DFT results

Formula, Case, Theory, Remark, O Bader charge (ground state) [e], "Bader atomic charge q(O) in the core-hole final state, hole charge counted [e]"
α-cristobalite SiO2(101) with 4.9 single silanols per nm², "surface O atom (bonded to Si, and to Si of the adsorbate; 0.1 Å above the adsorbate-free surface's top heavy atom) beside the adsorbed product of the step O-SiH2I* + H2O → O-SiH2(OH)* + HI (earlier: SiH2I2 binds at O-H and loses I as HI), coverage 0.61 per nm²", r2SCAN on r2SCAN+rVV10 geometries, the product may have lower forms, -1.63, -0.91
pristine (001) facet of m-HfO₂, "surface O atom (bonded to 2 Hf, and to Mo of the adsorbate; 0.1 Å above the adsorbate-free surface's top heavy atom) beside intact adsorbed MoO2Cl2, coverage 0.95 per nm²", r2SCAN on r2SCAN+rVV10 geometries, "the surface is metastable, as it has a lower form; partly dissociated, with a bond stretched by over 18%; at best metastable, as a reacted form is lower; a bond of the surface opens", -1.19, -0.76